Computed values

With DD-RSH-CAM, we obtain for a B atom occupying an Al lattice site in alpha-Al$_2$O$_3$ (R-3c) (remark: the carriers may be the host's own; a charge may not be stable; a further charge may be stable) a highest stable charge of 3 e.
With hybrid DFT (HSE06), we obtain for vanadium (V, which isn't a vacancy) on Hf's site in HfSiO4 (I41/amd) (remark: this method missed its lab check) a highest stable charge of 1 e and a lowest stable charge of -2 e.
With r2SCAN with HSE06 band edges, we obtain for an Ir atom occupying a Ti lattice site in tetragonal perovskite PbTiO$_3$ a highest stable charge of 2 e.
Calculations on Bi on Mg's site in MgZn3Se4 (P-43m) (an ordered alloy) with DD-RSH-CAM (remark: a lower state may be missing; a further charge may be stable) yield a highest stable charge of 1 e and a lowest stable charge of -1 e.
With DD-RSH-CAM, we obtain for a C interstitial in ordered Ga$_{0.875}$Al$_{0.125}$As (F-43m) (ordered alloy) (remark: a lower state may be missing; this method missed its lab check) a highest stable charge of 1 e.
With r2SCAN+rVV10 with HSE06 band edges, we obtain for a Cd atom occupying an As lattice site in As$_2$Se$_3$ (C2/m) (Wyckoff letter i, multiplicity 4, bonded to 6 Se, mean bond length 2.68 Å) (remark: a further charge may be stable; this method missed its lab check) a highest stable charge of 0.00 e and a lowest stable charge of -1 e.
Calculations on an Ag atom occupying a Si lattice site in ZrSiO$_4$ (I4$_1$/amd) with hybrid DFT (HSE06) (remark: a charge may not be stable; the carriers may be the host's own; a further charge may be stable) yield a highest stable charge of 3 e.
With r2SCAN with HSE06 band edges, we obtain for W on Si's site in Si2CN4 (Aea2) a highest stable charge of 2 e.
With r2SCAN with HSE06 band edges, we obtain for a Co atom occupying a Hf lattice site in ordered Hf$_{0.5}$Zr$_{0.5}$O$_2$ (Cmmm) (remark: a further charge may be stable; this method missed its lab check) a highest stable charge of 2 e and a lowest stable charge of -3 e.
With hybrid DFT (HSE06), we obtain for a C atom occupying a Cu lattice site in Cu$_2$O (Pn-3m) (remark: a charge may not be stable; a further charge may be stable) a highest stable charge of 2 e.
Calculations on a Pb atom occupying an Y lattice site in rhombohedral YOF with hybrid DFT (HSE06) (remark: a further charge may be stable; this method missed its lab check) yield a highest stable charge of 1 e and a lowest stable charge of -1 e.
Calculations on interstitial Cu in MgZnO2 (Pmc21) (an ordered alloy) with r2SCAN with HSE06 band edges (remark: a lower state may be missing) yield a highest stable charge of 2 e and a lowest stable charge of 0.00 e.
With DD-RSH-CAM, we obtain for a F atom occupying a Se lattice site in ordered Mg$_{0.5}$Zn$_{0.5}$Se (P-4m2) (ordered alloy) (remark: this method missed its lab check) a highest stable charge of 1 e and a lowest stable charge of -1 e.
Calculations on a Pb atom occupying an In lattice site in zinc-blende InSb (F-43m) with DD-RSH-CAM (remark: this method missed its lab check) yield a highest stable charge of 1 e and a lowest stable charge of 0.00 e.
With hybrid DFT (HSE06), we obtain for a C atom occupying an Al lattice site in ordered AlSb$_{0.5}$As$_{0.5}$ (P-4m2) (ordered alloy) (remark: this method missed its lab check) a highest stable charge of 1 e and a lowest stable charge of -1 e.
Calculations on F on Se's site in rhombohedral Bi2Se3 (R-3m) (on the 6c site with 3 Bi neighbours at a mean 2.85 Å) with hybrid DFT (HSE06) (remark: a further charge may be stable; this method missed its lab check) yield a highest stable charge of 1 e and a lowest stable charge of 0.00 e.
With dielectric-dependent range-separated hybrid r2SCAN, we obtain for CO-for-S substitution in a free-standing octahedral (1T) HfS$_2$ monolayer (remark: a charge is only barely stable) a highest stable charge of 2 e and a lowest stable charge of -2 e.
With hybrid DFT (HSE06), we obtain for an adatom of N on free-standing monolayer ZrNCl (β) (remark: a further charge may be stable) a highest stable charge of 1 e and a lowest stable charge of 0.00 e.
Calculations on Hf on Sb's site in orthorhombic Sb2Se3 (Pnma) (on the 4c site with 5 Se neighbours at a mean 2.84 Å) with DD-RSH-CAM (remark: this method missed its lab check) yield a highest stable charge of 1 e and a lowest stable charge of -1 e.
With DD-RSH-CAM, we obtain for a Ca atom occupying a Sn lattice site in rutile SnO$_2$ (remark: a further charge may be stable) a highest stable charge of 0.00 e.
Calculations on Au on In's site in InAlP2 (P-4m2) with hybrid DFT (HSE06) yield a highest stable charge of 1 e and a lowest stable charge of -2 e.
Calculations on K on Sb's site in rhombohedral Sb2Te3 (R-3m) with r2SCAN+rVV10 with HSE06 band edges (remark: a further charge may be stable; this method missed its lab check) yield a highest stable charge of 0.00 e and a lowest stable charge of -2 e.
Calculations on a Fe atom occupying an Al lattice site in Al$_7$BN$_8$ (Cm) (atomically ordered alloy, substitution at the 4b Wyckoff site, 4 neighbouring N atoms, average site–N distance 1.90 Å) with r2SCAN with HSE06 band edges (remark: a further charge may be stable; this method missed its lab check) yield a highest stable charge of 3 e.
With r2SCAN+rVV10 with HSE06 band edges, we obtain for a Co atom occupying an Al lattice site in ordered Ga$_{0.5}$Al$_{0.5}$Sb (P-4m2) (ordered alloy) (remark: this method missed its lab check) a highest stable charge of 0.00 e and a lowest stable charge of -1 e.
Calculations on a Li atom occupying a Mo lattice site in 2H-MoTe$_2$ with hybrid DFT (HSE06) yield a highest stable charge of 0.00 e.
Calculations on a Gd atom occupying a Ce lattice site in ceria (CeO$_2$) with r2SCAN with HSE06 band edges (remark: this method missed its lab check) yield a highest stable charge of 2 e and a lowest stable charge of -1 e.
Calculations on a Co interstitial in CuAu-I Ga$_{0.5}$Al$_{0.5}$As (ordered alloy) with DD-RSH-CAM (remark: a lower state may be missing; a further charge may be stable; this method missed its lab check) yield a highest stable charge of 2 e and a lowest stable charge of 0.00 e.
Calculations on an I atom occupying a Se lattice site in ordered GeSe$_{0.25}$S$_{0.75}$ (P-1) (ordered alloy) with hybrid DFT (HSE06) (remark: this method missed its lab check) yield a highest stable charge of 1 e and a lowest stable charge of -1 e.
With DD-RSH-CAM, we obtain for a Ru atom occupying an Al lattice site in ordered In$_{0.25}$Al$_{0.75}$P (P-43m) (ordered alloy) a highest stable charge of 1 e.
Calculations on an As atom occupying a Se lattice site in orthorhombic GeSe with hybrid DFT (HSE06) (remark: a charge may not be stable; not checked against measurements) yield a highest stable charge of 1 e.
With r2SCAN with HSE06 band edges, we obtain for a Si atom occupying a P lattice site in ordered Ga$_{0.75}$Al$_{0.25}$P (P-43m) (ordered alloy) (remark: this method missed its lab check) a highest stable charge of 0.00 e and a lowest stable charge of -1 e.
Calculations on a Rh atom occupying a Nb lattice site in ferroelectric LiNbO$_3$ with DD-RSH-CAM (remark: a further charge may be stable; the carriers may be the host's own; a charge may not be stable) yield a highest stable charge of 3 e.